Computed values

| compound | symmetry | case | theory | formation enthalpy [eV atom⁻¹] | measured |
|---|---|---|---|---|---|
| intermetallic CoAl3 | C2/m | - | r²SCAN | -0.4 | CoAl3 (phase not stated): formation enthalpy -36.4 kcal/mol (298 K) |
| cubic Sc2O3 | Ia-3 | no spin | HSE06 | -3.7 | Sc2O3 (cubic, Ia-3): formation enthalpy -1908 kJ/mol, or -3.955 eV/atom (298 K) |